Compound, Space group, Case, Theory, Remark, Share of the ballistic conductance carried by surface states (over 75% of their weight within 5 Å of the surface) [%]
tetragonal tantalum arsenide (TaAs), No. 109, "suspended (001)-oriented film, 4.1 nm in thickness,, 28 atomic layers, unlike faces with the top one Ta-terminated, 300 K, current along the more conductive in-plane <100> axis, by projection on atomic spheres", DFT (r2SCAN), "the relaxation wasn't fully converged; magnetic here, unlike the bulk, perhaps spuriously; its moments are unsure", 34
tetragonal molybdenum disilicide (MoSi2), No. 139, "suspended (110)-oriented film, 2.94 nm in thickness,, 13 atomic layers, with 5.6 F atoms/nm² adsorbed in an ordered layer on the top face, 300 K, current along [1-1-1], by projection on atomic spheres", DFT (r2SCAN), -, 47